Simulation summary

According to r²SCAN+rVV10//rev-vdW-DF2, the loss of one O atom from adsorbed CH₂CHO to the Mo(110) surface, leaving CH₂CH* and O* (remark: the same calculation in rev-vdW-DF2 missed its lab check) has a forward activation barrier from the adsorbed reactant of 0.55 eV.

According to r²SCAN+rVV10, an N atom (bonded to 2 C and Ta; one of 3 alike) of intact adsorbed Ta(NMe2)5 on bare amorphous InGaZnO4 (coverage 0.86 per nm²) (remark: one small patch, and a learned potential made the glass; partly dissociated, with a bond stretched by over 18%; at best metastable, as a reacted form is lower; a bond of the surface opens) has a shortest N-C bond distance of 1.45 Å, a N-C bond length (max) of 1.46 Å, an internuclear distance of the nitrogen-tantalum bond of 2.03 Å and a vertical position with respect to the top non-H surface atom prior to adsorption of 1.9 Å.

According to detailed balance with unit sticking on r²SCAN+rVV10//rev-vdW-DF2, CO₂(ads) on TiN(100) with N/Ti termination (remark: the same calculation in rev-vdW-DF2 missed its lab check on binding energies) has a log10(k_des/s⁻¹) at 200 °C of 5.0, a log10(k_des/s⁻¹) at 300 °C of 7.1 and a log10(k_des/s⁻¹) at 400 °C of 8.5.

According to DFT (PBEsol), layered hexagonal (held flat) GaN with Ca on 12.5% of the cation sites and Hf on 12.5% of the cation sites (stress-free, one quasi-random Ga36Ca6Hf6N48 cell) (remark: not checked against measurements) has an energy difference from the wurtzite phase, E − E_wurtzite of 257.6 meV per formula unit.

According to PBE0-D3(BJ)//ωB97X-D3(BJ), the gas-phase dissociative electron attachment e⁻ + SeMeBr → SeBr⁻ + CH3 (remark: not checked against measurements) has a thermodynamic energy threshold E_thr at 0 K of 0.17 eV.

At the LC-ωPBE-D3(BJ)/SMD//B3LYP-D4 level, Si nitride Si-N bond cleavage by HF₂⁻ (Si(NH₂)₂F-NHSiH₃ cluster, aqueous phase) (2 further explicit waters, etchant at 1 mol/L, an alternative to the lowest path found, associative path) (remark: this method missed its lab check; ωB97M-V's Si-N barriers are far below those from measured etch rates) shows a free energy of activation ΔG_act (25 °C, max. rise from reactants or any prior minimum) of 62.9 kJ/mol.

At the r²SCAN-D4//ωB97X-D3(BJ) level, the gas-phase ion-pair formation e⁻ + InMe2(NHtBu) → InMe2⁻ + NHtBu⁺ (rearranged) + e⁻ (remark: not checked against measurements) shows a thermodynamic energy threshold E_thr at 0 K of 6.63 eV.

At the DD-PBE0 on HSE06 geometries level, an Au–N defect pair (AuSi–NSi) in diamond cubic Si (Fd-3m) (charge +1, spin 1/2, about C1 symmetry) shows a total net spin on gold atoms of 0.17 electrons, a total net spin on nitrogen atoms of 0.01 electrons and a total net spin on silicon atoms of 0.82 electrons.